Calculations on the reaction Si2H6* → 2 SiH3* on Mo(110) precovered with 8.9 Cl per nm² (1.12 nm² cell) with harmonic transition-state theory on rev-vdW-DF2 (remark: this method missed its lab check on clean surfaces' barriers; the layer rearranges into a higher form than its reference, and a lower one may exist; any barrier to entering the layer is left out; only an estimate, as no saddle converged) yield a log10 of the reactive sticking probability at 300 °C, assuming no blocking by the layer of -13.9.

With r2SCAN+rVV10, we obtain for an N atom (bonded to 2 H and N; donating 2 H bonds to O) of intact adsorbed N2H4 on bare anatase-phase TiO<sub>2</sub> (101) substrate (adsorption density 0.86 nm⁻²) a N-H bond distance of 1.02 Å, a d_N-N of 1.46 Å, a shortest H···acceptor distance for H-bonds donated to O of 2.12 Å and a height h above the top non-H atom of the adsorbate-free slab of 1.9 Å.

With RPBE on r2SCAN geometries, we obtain for cadmium diffusing by the vacancy mechanism in TiC (space group Fm-3m) (substitutional on the C site, paired with V_C) (remark: not checked against measurements) a solute–vacancy binding energy (positive = attractive) of 0.13 eV.

Calculations on Ca on Al's site next to Ca on Al's site in alpha-Al2O3 (space group R-3c) (charge -1, spin 1/2, about C1 symmetry, nucleus: Al with 6 O at 1.85 to 1.98 Å, 2.76 Å from the atom with the most spin) with r2SCAN on HSE06 geometries (remark: the isotropic part lacks core polarization) yield an a<sub>iso</sub>(²⁷Al) of -11.3 MHz and a ²⁷Al dipolar hyperfine coupling b (A<sub>∥</sub> = a<sub>iso</sub> + 2b) of 0.65 MHz.